crystal & system & method & remark & result \\
\hline
amorphous SiO2 with 4.1 OH per nm² & reaction O-H* + Hf(NMe2)4 → O-Hf(NMe2)3* + HNMe2 (Hf(NMe2)4 = tetrakis(dimethylamido)hafnium) at a full inhibitor layer of butylphosphonic acid (bound by BuPO3H2 + OH* → PC4H10O3* + H2O; 3.4 per nm²), less one molecule per cell,, 1.45 nm² cell, gas at 10 Pa & transition-state theory on optB88-vdW//r²SCAN+rVV10 & not checked against measurements; a higher saddle may lie on the way; an unconfirmed saddle; one patch of a glass that a learned potential made; the separated products may be too high; the slab has a lower form; with estimated vibrations & base-10 logarithm of the per-site net rate in s⁻¹ at 150 °C, assuming no competing reactions 4.1; base-10 logarithm of the per-site net rate in s⁻¹ at 250 °C, assuming no competing reactions 4.1; base-10 logarithm of the per-site net rate in s⁻¹ at 350 °C, assuming no competing reactions 4.0 \\
bare ruthenium(0001) & reaction C6H17N2Si* + NH3 → SiMe2(NMe2)2 + NH2* at a full inhibitor layer of bis(dimethylamino)dimethylsilane (bound by SiMe2(NMe2)2 → SiC6H17N2* + ½ H2; 1.9 per nm²), surface cell area 1.57 nm², p = 10 Pa & transition-state theory on rev-vdW-DF2//r²SCAN+rVV10 & r2SCAN+rVV10 missed its lab check on layers' densities and losses; the loss may only thin the layer; the reference surface relaxed to a lower form & base-10 logarithm of the per-site net rate in s⁻¹ at 150 °C, assuming no competing reactions -6.0; base-10 logarithm of the per-site net rate in s⁻¹ at 250 °C, assuming no competing reactions -4.6; base-10 logarithm of the per-site net rate in s⁻¹ at 350 °C, assuming no competing reactions -3.7; base-10 logarithm of the per-site net rate in s⁻¹ at 450 °C, assuming no competing reactions -2.9 \\
a-Si$_{3}$N$_{4}$ with 4.3 NH$_{2}$/nm² and 4.3 NH/nm² & reaction [C2H3O2]* + Ru(EtCp)(dmpd) → dmpd* + [C2H3O2]Ru(EtCp) (Ru(EtCp)(dmpd) = (2,4-dimethylpentadienyl)(ethylcyclopentadienyl)ruthenium) at a full inhibitor layer of acetic acid (bound by AcOH + NH2* → C2H3O2* + NH3; 4.3 per nm²), surface cell area 1.16 nm², p = 10 Pa & transition-state theory on r²SCAN+rVV10 & not checked against measurements; from a constrained structure, not a true saddle; its edge-sharing tetrahedra may be unusually reactive; one patch of a glass that a learned potential made; the final products' energy is unknown; the slab has a lower form; with estimated vibrations & base-10 logarithm of the per-site net rate in s⁻¹ at 150 °C, assuming no competing reactions -57.4; base-10 logarithm of the per-site net rate in s⁻¹ at 250 °C, assuming no competing reactions -46.6; base-10 logarithm of the per-site net rate in s⁻¹ at 350 °C, assuming no competing reactions -39.2 \\
amorphous Al2O3 with 7.2 OH per nm² & reaction Mo(CO)6 → Mo(CO)5* + CO at a full inhibitor layer of butyltrihydroxysilane (bound by Si(nBu)(OH)3 + OH* → SiC4H11O3* + H2O; 3.6 per nm²), less one molecule per cell,, 1.11 nm² cell, gas at 10 Pa & transition-state theory on r²SCAN+rVV10 & not checked against measurements; one patch of a glass that a learned potential made; the slab has a lower form; with estimated vibrations & base-10 logarithm of the per-site net rate in s⁻¹ at 150 °C, assuming no competing reactions -21.0; base-10 logarithm of the per-site net rate in s⁻¹ at 250 °C, assuming no competing reactions -17.0; base-10 logarithm of the per-site net rate in s⁻¹ at 350 °C, assuming no competing reactions -14.2 \\